First-principles data

We ran DFT (PBE) on Fe3Co3Zn2C2 [P4mm] and found that its density of states within about 0.2 eV of the Fermi level is 0.704 states/eV per atom, its spin polarisation near the Fermi level is -70.19 % and its largest spin moment on one atom is 1.365 μB.
When AlGaZn [P4mm, #99] is calculated with DFT (r2SCAN), the density of states within about 0.2 eV of the Fermi level is 0.317 states/eV per atom and the mean Fermi velocity is 12.82 10⁵ m/s.
When SnSi3C2Ge2 [Pmm2, #25] (+1.5% uniaxial strain along [010]) is calculated with DFT (PBE), the density of states within about 0.2 eV of the Fermi level is 0.327 states/eV per atom.
We ran rev-vdW-DF2 on TiSe (titanium monoselenide) [P6_3/mmc, #194] (+2.4% biaxial strain in the (0001) plane) and found that its density of states within about 0.2 eV of the Fermi level is 0.783 states/eV per atom, its mean Fermi velocity is 2.434 10⁵ m/s, its energy relative to the unstrained cell is 9.738 meV/atom and its mean in-plane stress, positive in tension is 3.672 GPa.
When HfS2 (hafnium disulfide) [P6_3/mmc, #194] is calculated with PBE+D3(BJ) (remark: doubtful), the density of states within about 0.2 eV of the Fermi level is 0.108 states/eV per atom.
When Sn2Si2CGe3 [Pm] is calculated with DFT (PBE), the density of states within about 0.2 eV of the Fermi level is 0.044 states/eV per atom.
We ran DFT (r2SCAN) on WNbO4 [P-6m2, #187] and found that its density of states within about 0.2 eV of the Fermi level is 0.416 states/eV per atom.
We ran DFT (LDA) on Co2VTi [Pmm2, #25] and found that its density of states within about 0.2 eV of the Fermi level is 1.259 states/eV per atom and its mean Fermi velocity is 2.354 10⁵ m/s.
We ran PBEsol+SOC on fcc copper and found that its density of states within about 0.2 eV of the Fermi level is 0.296 states/eV per atom and its mean Fermi velocity is 10.96 10⁵ m/s.
When CsCl-type AgMg is calculated with DFT (LDA), the density of states within about 0.2 eV of the Fermi level is 0.272 states/eV per atom, the mean Fermi velocity is 12.84 10⁵ m/s, the shear modulus (Hill average) is 34.06 GPa, the Young's modulus (Hill average) is 89.74 GPa, the elastic constant C11 is 101.0 GPa and the elastic constant C12 is 72.45 GPa. Experiment gives it a C11 of 83.8 GPa (beta', single crystal, 300 K) and a C12 of 56 GPa (B2, single crystal, 298 K).
When BiCuO2 [P4mm, #99] (at 4 GPa) is calculated with DFT (PBEsol), the density of states within about 0.2 eV of the Fermi level is 0.172 states/eV per atom and the mean Fermi velocity is 5.494 10⁵ m/s.
We ran DFT (PBEsol) on TaSi3Ge4 [P-4m2] and found that its density of states within about 0.2 eV of the Fermi level is 0.517 states/eV per atom.
When NbTi2BaO6 [R32, #155] (at 6 GPa) is calculated with DFT (r2SCAN), the density of states within about 0.2 eV of the Fermi level is 0.774 states/eV per atom.
When RuNi [R-3m] (+1% biaxial strain in the (0001) plane) is calculated with DFT (PBEsol), the density of states within about 0.2 eV of the Fermi level is 1.351 states/eV per atom, the mean Fermi velocity is 3.657 10⁵ m/s, the energy relative to the unstrained cell is 4.341 meV/atom and the mean in-plane stress, positive in tension is 5.878 GPa.
When BiAuTe2 [P3m1, #156] is calculated with DFT (PBE), the density of states within about 0.2 eV of the Fermi level is 0.277 states/eV per atom and the mean Fermi velocity is 4.164 10⁵ m/s.
We ran LAK on Hf6CN3 [Pm, #6] (-0.75% biaxial strain in the (100) plane) and found that its density of states within about 0.2 eV of the Fermi level is 0.313 states/eV per atom.
When ZnCdCaSb2 [P3m1, #156] (+2% biaxial strain in the (0001) plane, other dimensions held) is calculated with DFT (PBEsol), the density of states within about 0.2 eV of the Fermi level is 0.048 states/eV per atom, the energy relative to the unstrained cell is 6.547 meV/atom and the mean in-plane stress, positive in tension is 2.151 GPa.
When CuBa [P6_3/mmc, #194] is calculated with DFT (PBE), the density of states within about 0.2 eV of the Fermi level is 0.649 states/eV per atom.
When Ag3Au [Cmmm, #65] is calculated with AM05, the density of states within about 0.2 eV of the Fermi level is 0.281 states/eV per atom.
We ran DFT (PBEsol) on Pd4GeSi [P-6m2] (on the lattice of Ni4GeSi) and found that its density of states within about 0.2 eV of the Fermi level is 0.338 states/eV per atom.
When LaGe [Pnma] is calculated with r2SCAN+rVV10, the density of states within about 0.2 eV of the Fermi level is 0.764 states/eV per atom.
When Mn2Sb (dimanganese antimonide) [P4/nmm, #129] (+4.5% shear strain between [001] and [110]) is calculated with DFT (PBE) (remark: not the ground state), the density of states within about 0.2 eV of the Fermi level is 0.889 states/eV per atom, the spin polarisation near the Fermi level is -20.18 % and the largest spin moment on one atom is 2.908 μB. As measured, unstrained Mn2Sb (Cu2Sb type, P4/nmm) has an ordered moment of 2.13 μB (for Mn, Mn I site).
We ran DFT (PBE) on ZrHfN2 [P-6m2, #187] and found that its density of states within about 0.2 eV of the Fermi level is 0.264 states/eV per atom and its mean Fermi velocity is 6.221 10⁵ m/s.
When Sr2TiRuO6 [P4/mmm] (+1.5% shear strain between [100] and [001]) is calculated with DFT (PBE), the density of states within about 0.2 eV of the Fermi level is 0.351 states/eV per atom, the spin polarisation near the Fermi level is 21.79 %, the largest spin moment on one atom is 0.483 μB, the energy relative to the unstrained cell is 0.727 meV/atom and the shear stress is 1.262 GPa.
We ran vdW-DF-cx on MgCu2-type Al2Ca and found that its density of states within about 0.2 eV of the Fermi level is 0.456 states/eV per atom.
We ran DFT (PBEsol) on HfGe2 [Cmcm] (-1% biaxial strain in the (001) plane) and found that its density of states within about 0.2 eV of the Fermi level is 0.274 states/eV per atom, its energy relative to the unstrained cell is 2.598 meV/atom and its mean in-plane stress, positive in tension is -2.202 GPa.
We ran DFT (r2SCAN) on InBSb2 [P-4m2] (-1% biaxial strain in the (001) plane) and found that its density of states within about 0.2 eV of the Fermi level is 0.080 states/eV per atom, its energy relative to the unstrained cell is 1.703 meV/atom and its mean in-plane stress, positive in tension is -1.009 GPa.
We ran DFT (LDA) on Fe4NiCo3 [Im-3m, #229] and found that its density of states within about 0.2 eV of the Fermi level is 1.221 states/eV per atom, its spin polarisation near the Fermi level is -74.13 % and its largest spin moment on one atom is 2.639 μB.
We ran DFT (LDA) on FeZn2Si [Fm-3m, #225] (remark: not the ground state) and found that its density of states within about 0.2 eV of the Fermi level is 0.785 states/eV per atom, its mean Fermi velocity is 3.206 10⁵ m/s, its spin polarisation near the Fermi level is -45.78 % and its largest spin moment on one atom is 1.226 μB.
When HfSi3C2Ge2 [P3m1] is calculated with DFT (r2SCAN), the density of states within about 0.2 eV of the Fermi level is 0.316 states/eV per atom.
When LaB6 (lanthanum hexaboride) [Pm-3m, #221] (+3% biaxial strain in the (001) plane, other dimensions held) is calculated with DFT (PBEsol), the density of states within about 0.2 eV of the Fermi level is 0.138 states/eV per atom, the energy relative to the unstrained cell is 26.81 meV/atom and the mean in-plane stress, positive in tension is 13.44 GPa.
We ran DFT (PBE) on Ru2GeSi [P4/mmm, #123] (at 8 GPa) (remark: doubtful) and found that its density of states within about 0.2 eV of the Fermi level is 0.144 states/eV per atom.